reaction Sc(acac)3* + H* → Sc(acac)2* + Hacac* on Al/Sc-terminated Al3Sc(111), Hacac: acetylacetone (enol), acac: acetylacetonate by harmonic transition-state theory on rev-vdW-DF2 (remark: this method missed its lab check on barriers; DFT didn't follow the whole path) → common logarithm of the rate constant of the forward reaction in s⁻¹ per site, at 200 °C and unit coverages -7.5, common logarithm of the rate constant of the forward reaction in s⁻¹ per site, at 300 °C and unit coverages -3.8, common logarithm of the rate constant of the forward reaction in s⁻¹ per site, at 400 °C and unit coverages -1.2, log10 of the site-normalized backward rate constant in s⁻¹ at unit coverages, 300 °C 7.6